Calculated properties

Compound	Space group	Case	Theory	Remark	Result	experiment
ZrBeB	No. 187	spin-orbit: if heavy	phonons alone in r2SCAN, at 300 K	-	intrinsic (phonon-limited) resistivity ρ at 300 K 13.34 μΩ·cm; electronic mean free path ℓ at T = 300 K from r²SCAN, with any spin–orbit coupling correction included 7.9 nm	-
Na5Cd12In12	No. 187	-	DFT (r2SCAN)	-	E_form 0.0 eV/atom	-
PaOs3B	Pm-3m	-	r2SCAN+rVV10	-	net spin moment 0.0 μB/atom	-
TiW2O8	No. 8	-	r2SCAN+U	-	optical dielectric constant 4.91; lowest optical phonon frequency -67 1/cm; highest zone-centre vibrational frequency including the LO shift 1016 1/cm; maximum principal refractive index n_max 2.26; largest principal value of Z*(W) 10.59 e	-
Ba2CaWO6	No. 148	-	r2SCAN+U	-	net spin moment 0.0 μB/atom	-
Cs2Te2Se	Cc	-	DFT (PBEsol)	-	shear elastic modulus 8 GPa; Young's modulus 21 GPa	-
Th3O4S	No. 166	(10-14) slab	r2SCAN+rVV10	-	IP 2.1 eV	-
HgTe	No. 136	-	r2SCAN+rVV10	-	computed energy gap 0.0 eV	HgTe (phase not stated): band gap = 0.0 eV (zero-gap material)
CaSn2N2	No. 166	-	hybrid DFT (HSE06)	-	computed min. direct gap 2.07 eV	-
BaSrMg2Zn2P4	P-3m1	-	hybrid DFT (HSE06)	with a line 85% as strong at 326 cm⁻¹	HSE06 frequency of the most intense IR mode 219 1/cm	-
AuAlO2	No. 166	-	r2SCAN, at 300 K with vibrations	-	vibrationally corrected r²SCAN volume at 300 K 11.26 Å³/atom	-
Ag2MgSnS4	No. 121	-	DFT (r2SCAN)	-	net spin moment 0.0 μB/atom	-
NaAgF4	No. 140	-	DFT (r2SCAN)	-	net spin moment 0.0 μB/atom	-
InAl3Te6	No. 6	gap: HSE06, wavelength: 589, thickness: 500	r2SCAN with independent particles and HSE06's gap, at long wavelengths	-	zero-frequency IPA refractive index n(0) 2.71; independent-particle birefringence Δn in the long-wavelength limit 0.100	-
Sr5Ti8Sn3O24	No. 25	-	r2SCAN, at 0 K, by one route	-	spontaneous polarisation 112.9 μC/cm2	-
TiO2	No. 162	(10-12) slab	DFT (r2SCAN)	may be polar	specific surface energy 1.5 J/m^2	TiO2 (rutile, P42/mnm): mean surface energy = 2.2 J/m² (calorimetry)